Calculated properties

Compound; Symmetry; Theory; Electron effective mass [m0]
La3GaO6; Cmc21; DFT (r2SCAN); 0.72